Simulation summary

With r2SCAN+rVV10, we obtain for the reaction Mg-O + H2O → Mg-OH + H-O of one molecule with one Mg-O bond in amorphous MgSiO3 (at one 1.97 Å bond picked for a low transition state and for a low product, with the attacked Mg bonded to 4 O, and the leaving O to 1 Si and 2 Mg at angles of 91° and 141° to the bond, with the molecule beside it, before it reacts) (remark: a learned potential made the glass; other bonds change too) a partial charge of the attacked magnesium from Bader analysis of 1.69 e, an AIM charge on the departing oxygen atom of -1.63 e, a q$_{Bader}$(O of the molecule) of -1.40 e and a Bader charge of the transferred hydrogen of 0.65 e.